Within RPBE on rescaled rev-vdW-DF2 geometries, Zr in place of one Si atom in the top plane of the Mo/Si-terminated tetragonal MoSi2(110) surface (remark: the same calculation in rev-vdW-DF2 missed its lab check on pure metals) is found to have a substitution energy of Zr for Si relative to bulk Zr and bulk Si of -0.09 eV and a segregation energy ΔE_seg referenced to a like site 4.5 Å beneath the surface (negative values favour this site) of -1.99 eV.